{"compound": "TaWTi6C8", "space_group": "P2/m", "method": "SevenNet-l3i5 (machine-learned potential)", "compression modulus [GPa]": 259}
{"compound": "Zr2Si(100) slab", "space_group": "I4/mcm", "system": "6.6-Å-thick slab", "method": "DFT (LDA)", "electronic density of states near the Fermi level (within about 0.2 eV) [states/eV per atom]": 0.896}
{"compound": "GaAl3As3Sb(010) slab", "space_group": "Cm", "system": "10.2-Å-thick slab", "method": "PBE0@PBE", "computed bandgap energy [eV]": 1.84}
{"compound": "ordered Sc0.5Ga0.5N(11-20) slab", "space_group": "P3m1", "system": "6.8-Å-thick slab", "method": "vdW-DF-C09", "ionization energy [eV]": 4.37}
{"compound": "Ni2ZnCu(110) slab", "space_group": "Fm-3m", "system": "4.0-Å-thick slab", "method": "DFT-PBEsol", "average nearest-neighbor distance [Å]": 2.404, "slab thickness d between the centres of the outermost atoms [Å]": 2.497, "minimum atomic pair distance r_min [Å]": 2.395}
{"compound": "NaScNCl", "space_group": "R3m", "method": "DFT-PBEsol", "compression modulus [GPa]": 72}
{"compound": "Hf4SnGeSi2O16", "space_group": "P-4m2", "system": "neutral O vacancy (V_O) (site 2 of 4), 24-atom simulation cell", "method": "DFT-PBEsol", "maximum displacement of a host atom from its unrelaxed position [Å]": 0.494}
{"compound": "ScSiGeNbO8", "space_group": "I-4m2", "method": "DFT-PBEsol", "static dielectric constant ε0": 17.1}
{"compound": "cristobalite-type BAsO4(100) slab", "system": "4.5-Å-thick slab", "method": "HSE06@PBE", "ionization energy [eV]": 7.73}
{"compound": "CaMoO4(001) slab", "space_group": "I41/a", "system": "8.3-Å-thick slab", "method": "DFT (r2SCAN)", "ionization energy [eV]": 7.76}
{"compound": "Pt2Ni3Cu", "system": "(001)-oriented film, thickness ≈ 12 Å, indexed as {101} in the underlying tetragonal cell", "method": "DFT (LDA)", "remark": "doubtful", "lattice parameter a [Å]": 2.621, "lattice parameter b [Å]": 4.361, "average nearest-neighbor distance [Å]": 2.491, "vertical distance between the top and bottom atoms [Å]": 10.31}
{"compound": "HfGeTi2O8", "space_group": "P3", "system": "N on the O site (N_O) (next to 1 Hf and 1 Ti), with 12.5% nitrogen", "method": "hybrid DFT (HSE06)", "net spin magnetisation per cell [μ_B]": 1, "largest local magnetic moment (spin contribution) [μ_B]": 0.609}
{"compound": "Ge2SiN4", "space_group": "Cc", "system": "neutral Si vacancy (V_Si), 28-atom simulation cell", "method": "RPBE", "computed largest eigenvalue gap in the neighborhood of the Fermi level [eV]": 1.379, "computed HOMO-LUMO energy gap ΔEHL [eV]": 0.156}
{"compound": "Ra", "space_group": "Im-3m", "system": "(110) surface, 14.3 Å film", "method": "DFT (r2SCAN)", "WF [eV]": 2.31}
{"compound": "ordered TaAs0.5P0.5(010) slab", "space_group": "Imm2", "system": "5.1-Å-thick slab", "method": "DFT-PBEsol", "remark": "doubtful: it includes the strain energy of another functional's geometry", "surface energy per unit area [J m⁻²]": 2.84}
{"compound": "CuNi3I8", "space_group": "C2/m", "system": "sheet, 1 layer", "method": "DFT (LDA)", "remark": "doubtful: it includes the strain energy of another functional's geometry", "E_f [eV atom⁻¹]": -0.36}
{"compound": "CsBaI3(001) slab", "space_group": "Pnma", "system": "10.1-Å-thick slab", "method": "WC", "electron affinity (EA) [eV]": 1.31}
{"compound": "TaTiO4", "space_group": "Cmmm", "method": "DFT-PBE", "volume per atom [A^3/atom]": 11.4}
{"compound": "PtSeTe(10-10) slab", "space_group": "P-3m1", "system": "13.6-Å-thick slab", "method": "DFT-PBE", "electronic density of states near the Fermi level (within about 0.2 eV) [states/eV per atom]": 0.347}
{"compound": "TiSiO4", "space_group": "Cmmm", "system": "(100) surface, 12.5 Å film", "method": "PBEsol+U", "ionization energy [eV]": 7.69}
{"compound": "CaCN2", "space_group": "R-3m", "system": "neutral Ca vacancy (V_Ca), 32-atom simulation cell", "method": "RPBE", "remark": "doubtful: the moment doesn't fit the electron count, so bands are partly filled on this k-mesh", "net spin magnetisation per cell [μ_B]": 1.44, "largest local magnetic moment (spin contribution) [μ_B]": 0.056}
{"compound": "SrAl2Si2", "space_group": "P-3m1", "system": "In substituting for Si, 1 in 12", "method": "DFT-PBEsol", "lattice parameter a [Å]": 4.196, "lattice constant c [Å]": 7.403, "average nearest-neighbor distance at the 4-coordinate dopant site [Å]": 2.706, "change in cell volume per atom [%]": 1.888}
{"compound": "CuBrI", "space_group": "P-4m2", "system": "S substituting for Br, 1 in 8", "method": "PBE+D3(BJ)", "lattice parameter a [Å]": 3.803, "lattice constant c [Å]": 11.50, "average nearest-neighbor distance at the 2-coordinate dopant site [Å]": 2.159, "change in cell volume per atom [%]": -2.470}
{"compound": "dhcp Cu(0001) slab", "system": "14.7-Å-thick slab", "experiment": "Cu (Fm-3m): mean surface energy 1.7 J/m² (approximate, solid-vapour)", "method": "EAM (force field)", "surface energy per unit area [J m⁻²]": 1.17}
{"compound": "GaAl3P2As2", "space_group": "P1", "method": "PBEsol0", "computed largest eigenvalue gap in the neighborhood of the Fermi level [eV]": 2.699, "computed HOMO-LUMO energy gap ΔEHL [eV]": 2.699}
{"compound": "Al2PSb", "space_group": "Cm", "system": "(010) surface, 10.4 Å film", "method": "DFT (LDA)", "computed bandgap energy [eV]": 0.71}
{"compound": "HfTiNO", "space_group": "R3m", "system": "F on the O site (F_O), with 25% fluorine", "method": "DFT (LDA)", "electronic density of states near the Fermi level (within about 0.4 eV) [states/eV per atom]": 0.461}
{"compound": "RuIrZnSn", "space_group": "P4mm", "system": "(110) surface, 6.6 Å film", "method": "DFT-PBEsol", "WF [eV]": 4.82}
{"compound": "ordered Si0.5Ge0.5(0001) slab", "space_group": "P63/mmc", "system": "19.3-Å-thick slab passivated with hydrogen", "method": "HSE06@PBE", "electron affinity (EA) [eV]": 3.39}
{"compound": "corderoite (Hg3S2Cl2)", "space_group": "I213", "system": "As substituting for S, 1 in 8", "experiment": "undoped Hg3S2Cl2 (I213): band gap 2.56 eV (indirect)", "method": "hybrid DFT (HSE06)", "remark": "doubtful", "computed largest eigenvalue gap in the neighborhood of the Fermi level [eV]": 1.352}
{"compound": "BAl3N4", "space_group": "P-43m", "system": "Hg on the B site (Hg_B), sublattice concentration 1/4", "method": "r2SCAN+D4", "largest local magnetic moment (spin contribution) [μ_B]": 0.086}
{"compound": "HgCdSTe(11-20) slab", "space_group": "P3m1", "system": "8.7-Å-thick slab", "method": "DFT-PBEsol", "average nearest-neighbor distance [Å]": 2.563, "slab thickness d between the centres of the outermost atoms [Å]": 7.549, "minimum atomic pair distance r_min [Å]": 2.464}